1. La7Pt2Au2 in Imm2: r2SCAN nearest neighbours (La–Pt) 2.93 Å, nearest neighbours (La–Au) 3.02 Å
2. FeNiIr6 in P4/mmm: r2SCAN nearest neighbours (Fe–Ir) 2.68 Å, nearest neighbours (Ir–Ir) 2.68 Å, nearest neighbours (Ni–Ir) 2.68 Å
3. YInTeO6 in P312: r2SCAN nearest neighbours (Te–O) 1.93 Å, nearest neighbours (In–O) 2.15 Å, nearest neighbours (Y–O) 2.31 Å
4. Y2MgCoO6 in R-3: r2SCAN+U nearest neighbours (Co–O) 1.86 Å, nearest neighbours (Mg–O) 2.02 Å, nearest neighbours (Y–O) 2.23 Å